DFT results

When triclinic Ge4SeTe3 (P-1, no. 2) is calculated with r²SCAN+D4, the enthalpy of formation is -0.06 eV per atom.
We ran r²SCAN on ZrGa2Al2C4 (P-3m1) (no spin) and found that its volume per atom is 12.2 Å³ per atom.
We ran r²SCAN on orthorhombic Hf2O5Pb (Pmmn, no. 59) and found that its volume per atom is 12.6 Å³ per atom.
When cubic AlMoRu2 (Fm-3m, no. 225) is calculated with r²SCAN, the enthalpy of formation is -0.35 eV per atom.